{"formula": "GdHO2", "sg": "P21/m", "xc": "HSEsol", "largest local magnetic moment (spin contribution) [μB]": 6.867}